Simulation summary

(001)-oriented Ti3TaO8 surface in P2, top layer 2 O, then Ta, from the bulk band edges by r²SCAN -> electron affinity 4.03 eV